La2Pt (space group R-3m) was studied in r2SCAN meta-GGA, where its energy of formation equals -0.9 eV/atom. Within r2SCAN meta-GGA, Eu3SiO5 (space group I4/mcm) is found to have a shear modulus of 55 GPa and a Young's modulus of 140 GPa.